Computed values

According to B3LYP-D4/C-PCM with 12 explicit outer waters, the Mn(C$_3$H$_2$O$_4$)$_2$(H$_2$O)$_2$²⁻ ion in water solution (octahedral, sextet, ligand bound by 4 carboxyl O; ligand, in any protonation state: malonate) has a mean length of the Mn–O bonds to the ligand's carboxyl donors of 2.183 Å, an average Mn–OH₂ bond length of 2.252 Å, a number of hydrogen bonds donated to outer-sphere water molecules of 4 and a n$_{HB}$ accepted from outer-shell waters of 12.